Simulation summary

* BaAg2HfSe4 (I222, no. 23), (001) surface, 8.5 Å thin film: HSE surface formation energy 0.18 J/m²